Computed values

At the PW91 level, Nb4C2PS [No. 187] (-2.4% biaxial strain in the (0001) plane) shows an electronic DOS in a window of about ±0.2 eV centered on the Fermi energy of 0.418 states/eV per atom.